According to r²SCAN+rVV10, a freestanding HfO₂ membrane with (1̄11) faces and 6 cation layers, derived from the monoclinic P21/c polymorph (H₂O-covered faces (2 per face), doped with 2 Gd on Hf sites and 1 O vacancy per 44 Å² cell, dopants in the topmost cation layer) (remark: not checked against measurements; sensitive to the arrangement of H) has a change on doping in the vacuum-level step (face near the dopants minus far face) of -1.48 eV.